Simulation summary

BaPbTi2O6 (Pmm2) by PBE => computed Eg^dir 2.642 eV
ReMoWO9 (P3m1) by PET-MAD-S 1.6 (machine-learned potential) => mean atomic volume 13.5 Å3/atom
CdNi3O4 (Pm-3m, No. 221) by revPBE => ΔHf -0.57 eV/atom
Sc5NiN6 (P-3m1, No. 164) by LDA (remark: doubtful) => density of states N(E) averaged over approximately EF ± 0.4 eV 0.284 states/eV per atom, spin polarization near the Fermi level 57.50 %
hexagonal close-packed Zr by PBE (remark: doubtful: it includes the strain energy of another functional's geometry) => ΔE vs. BCC -84.75 meV/atom
ordered W0.25Mo0.75N (P-3m1, No. 164), (0001) biaxial strain, ε = -2% by TPSS => density of states N(E) averaged over approximately EF ± 0.2 eV 0.362 states/eV per atom
GeWO5 (I4mm, No. 107) by PET-MAD-S 1.6 (machine-learned potential) => mean atomic volume 16.0 Å3/atom
BaSnNb2O6 (P4/mmm, No. 123) by PBEsol => density 6.714 g/cm^3, mean nearest-neighbour distance 2.187 Å, a 4.055 Å, lattice parameter c 8.092 Å, average Nb-site bond length (6 nearest neighbors) 2.026 Å
P (Cmce, No. 64), (010) in-plane biaxial strain of +2.4%, no out-of-plane cell relaxation by PBE+D3(BJ) => lowest Γ-point phonon frequency excluding acoustic modes (imaginary reported as negative) 103.2 cm^-1
NaCl-type VO, at the lattice parameters of VN by HSE06 => net spin moment 1.49 μB per atom
GeSb2S2Te2 (Cm), at 1.5 GPa by r2SCAN => mean atomic volume 28.7 Å3/atom
Mg2Cd2Te3Se (C2), -0.5% biaxial strain in the (001) plane by PW91 => hole effective mass mh* harmonically averaged over directions 0.304 mₑ
MnFe2Co (P-6m2, No. 187) by MACE-MPA-0 (machine-learned potential) => mean atomic volume 11.0 Å3/atom
vaterite CaCO3 (Ama2 model) by SCAN (remark: doubtful: it includes the strain energy of another functional's geometry) => energy difference ΔE with respect to the Pnma phase 34.11 meV/atom
defect chalcopyrite HgGa2S4 by HSE06@PBE => computed Eg^dir 2.625 eV; vs measured: smallest direct gap = 2.84 eV
ordered Zr0.5Ti0.5O2 (Pmn21, No. 31), (010) in-plane biaxial strain of +1.6%, no out-of-plane cell relaxation by PBEsol (remark: doubtful) => E_strain 7.567 meV/atom
Li2CaMn3O8 (R-3m, No. 166) by HSE06 => computed bandgap 3.43 eV
ordered GaP0.5As0.25Sb0.25 (P-42m, No. 111) by GFN1-xTB (tight binding) => lowest Γ-point phonon frequency excluding acoustic modes (imaginary reported as negative) 59.04 cm^-1
tetrataenite (NiFe), (110) biaxial strain, ε = +1% by PBE => density of states N(E) averaged over approximately EF ± 0.2 eV 0.620 states/eV per atom, Fermi-surface average of vF 4.610 10⁵ m/s, spin polarization near the Fermi level -28.84 %, largest local spin magnetic moment μ_spin 2.570 Bohr magnetons; vs measured: unstrained Fe0.5Ni0.5 (alloy, Fm-3m): ordered moment = 2.6 μB (for Fe, neutron diffraction and magnetometry)
NbOsO4 (Cmmm, No. 65) by PBEsol => computed bandgap 0.00 eV
TlBi (Pm-3m) by PBEsol => mean atomic volume 29.3 Å3/atom
Na2BaMgPNO8 (P3, No. 143) by PBE => mean atomic volume 12.2 Å3/atom
NbMo2ReS8, 2D slab by RPBE => electron affinity χ 4.31 eV
ordered Ge0.5Sn2.5N4 (F-43m, No. 216), uniaxial strain ∥ [001]: +3%, transverse dimensions constant by PET-OMat-S (machine-learned potential) => E_strain 8.634 meV/atom, uniaxial tensile stress (negative in compression) 6.929 GPa